Computed values

Q: What does HSE06 on r²SCAN geometries give for AlN (P63mc) with Se on 6.25% of the N sites (3.0×10²¹ cm⁻³) (periodic array of neutral dopants, at the undoped r2SCAN lattice, no spin-orbit coupling) (remark: not checked against measurements; the structure may be peculiar to so small a cell)?
A: The calculated mean energy of the lowest majority-spin impurity band in the gap above the valence band edge is 0.22 eV, the calculated minimum energy of the lowest spin-majority impurity band in the band gap, measured from the valence band maximum is -0.25 eV, the calculated lowest majority-spin in-gap IB top above the VBM is 0.57 eV, the fractional occupation of the lowest-energy majority-spin impurity band in the gap is 100 %, the localisation on the Se atom of the lowest majority-spin in-gap impurity band is 37 % and the fraction on the neighbours of Se of the lowest majority-spin impurity band in the gap is 10 %.

Q: What does TASK on r²SCAN geometries give for Si-substituted cubic BN (F-43m) ([Si] = 5.3×10²¹ cm⁻³, 6.25% of N sites) (periodic doping, neutral charge state, lattice vectors held at pristine r2SCAN values, -43m symmetry at the dopant, SOC off) (remark: not checked against measurements; another form is close in energy, and other methods may prefer it; its carriers are neither clearly free nor bound; the valence band edge is ill-defined)?
A: The calculated mean energy of the lowest majority-spin impurity band in the gap above the valence band edge is 1.16 eV, the calculated minimum energy of the lowest spin-majority impurity band in the band gap, measured from the valence band maximum is 0.96 eV, the calculated lowest majority-spin in-gap IB top above the VBM is 2.01 eV, the fractional occupation of the lowest-energy majority-spin impurity band in the gap is 100 %, the localisation on the Si atom of the lowest majority-spin in-gap impurity band is 28 % and the fraction on the neighbours of Si of the lowest majority-spin impurity band in the gap is 34 %.